Computed values

Compound; Case; Theory; Remark; Quadrupole coupling C_Q of ¹⁷O [MHz]
a-InGaZnO4 (cooling rate 3 K/ps); "O atom (bonded to 2 In, 1 Ga and 1 Zn; 3.87 Å from the defect) at an O vacancy (charge +2; the missing O was bonded to 1 In, 1 Ga and 2 Zn; nearest metals Zn at 2.2 Å, In at 2.5 Å, Ga at 2.7 Å, Zn at 3.0 Å and In at 3.5 Å)"; HSE06 on r2SCAN geometries; "such values missed their lab check; a learned potential made the glass; includes a lasting rearrangement of the glass"; -1.88